Computed values

Calculations on the product complex of the vapor-phase ligand redistribution MoOF₄ + AlI₃ → MoOF₃I + AlFI₂ (total electron spin 0) with PW6B95-D3(BJ)//ωB97X-D3(BJ) (ωB97X-V for some structures) (remark: not checked against measurements) yield an enthalpy at 298 K relative to the separated reactants of -139.3 kJ/mol.
Calculations on an In atom (neighbours O at 2.04, 2.05, 2.05, 2.24 and 2.51 Å; nearest metal Ga at 3.22 Å; 2.28 Å from the defect) at an O vacancy (charge +2; the missing O was bonded to 3 In and 1 Zn; nearest metals In at 2.3 Å, In at 2.7 Å, Zn at 2.7 Å, In at 2.8 Å and In at 3.4 Å) in amorphous In-Ga-Zn oxide (In:Ga:Zn = 5:1:3) with r2SCAN (remark: not checked against measurements; a learned potential made the glass; includes a lasting rearrangement of the glass; without the cell's charged background, about 0.2 eV higher per unit of positive charge; with the core hole its sign may differ) yield an initial-state In 1s binding-energy shift (relative to its element's mean in the defect-free film) of 0.21 eV and an initial-state In 1s binding-energy shift (relative to the same atom without the defect) of 0.60 eV.